formula & space group & method & result \\
\hline
CuP4O11 & P-1 & r²SCAN+U & closest P–O contact distance 1.45 Å; closest Cu–O contact distance 1.94 Å \\
CrTi & P2₁/m, #11 & r2SCAN meta-GGA & first-neighbor distance r(Cr–Cr) 2.48 Å; closest Ti–Cr contact distance 2.56 Å \\
C₁₇H₁₄N₂O & P1̄, #2 & r²SCAN+rVV10 & closest C–H contact distance 1.08 Å; closest C–N contact distance 1.16 Å; closest C–O contact distance 1.35 Å; first-neighbor distance r(C–C) 1.38 Å \\
AlPtPdNi & Pmmm, #47 & r2SCAN meta-GGA & closest Ni–Pd contact distance 2.63 Å; closest Pt–Al contact distance 2.63 Å \\